First-principles data

Q: What does LAK give for B2 RuGa?
A: The Ru spin moment is 0.30 μ_B.

Task: estimate the PBE result for rutile ruthenium(IV) oxide.
Answer: Ru spin moment 0.00 μ_B